At the DFT (r2SCAN) level, Pb₂NbW₂O₈ (lead niobium tungsten oxide) (Pmmm) shows a root-mean-square Fermi velocity of 5.88 10⁵ m/s.
At the DFT (r2SCAN) level, W2MnB2 (P4/mbm) shows a root-mean-square Fermi velocity of 4.60 10⁵ m/s.
According to DFT (r2SCAN), ZrIr₃B (zirconium iridium boride) (Pm3̄m) has a root-mean-square Fermi velocity of 2.91 10⁵ m/s.
At the DFT (r2SCAN) level, YSc₃Ge₄ (yttrium scandium germanide) (Pmm2) shows a root-mean-square Fermi velocity of 4.96 10⁵ m/s and a ratio of the highest to the lowest plasma frequency of 2.84.
At the DFT (r2SCAN) level, MoCo₂Al₂Ge₃ (molybdenum cobalt aluminum germanide) (P1̄) shows a root-mean-square Fermi velocity of 2.41 10⁵ m/s.
According to DFT (r2SCAN), Ca3Ga5 (Cmcm) has a root-mean-square Fermi velocity of 5.43 10⁵ m/s and a ratio of the middle to the lowest plasma frequency of 1.2.
According to DFT (r2SCAN), full-Heusler VRu₂Si has a root-mean-square Fermi velocity of 2.19 10⁵ m/s.
At the DFT (r2SCAN) level, YIrGe (Pnma) shows a root-mean-square Fermi velocity of 4.02 10⁵ m/s and a ratio of the highest to the lowest plasma frequency of 1.38.
According to DFT (r2SCAN), Zr2Ga3 (Fdd2) has a root-mean-square Fermi velocity of 4.08 10⁵ m/s.
At the DFT (r2SCAN) level, YPdAl (Pnma) shows a root-mean-square Fermi velocity of 4.52 10⁵ m/s.
According to DFT (r2SCAN), YB₂C₂ (P4/mbm) has a root-mean-square Fermi velocity of 7.59 10⁵ m/s.
At the DFT (r2SCAN) level, BaLaNb₂O₆ (barium lanthanum niobium oxide) (Fm3̄m) shows a root-mean-square Fermi velocity of 5.48 10⁵ m/s.